Simulation summary

Q: What does HSE06 on r2SCAN geometries give for an O atom (bonded to 2 Ga and 1 Zn at 1.89 to 1.90 Å) in amorphous Ga-Zn-O with Ga:Zn = 2:1 (no defects, quench #8) (remark: such values missed their lab check; a learned potential made the glass)?
A: The ¹⁷O quadrupolar coupling constant C_Q is 5.67 MHz.

Task: estimate the HSE06 on r2SCAN geometries result for an O atom (bonded to 3 In and 1 Zn; 3.64 Å from the defect) at an O vacancy (charge +2; the missing O was bonded to 4 In; nearest metals In at 2.2 Å, In at 2.5 Å, In at 2.5 Å, In at 2.6 Å and In at 3.1 Å) in amorphous In-Ga-Zn-O (In:Ga:Zn = 4:1:1) (remark: such values missed their lab check; a learned potential made the glass).
Answer: ¹⁷O quadrupolar coupling constant C_Q -2.73 MHz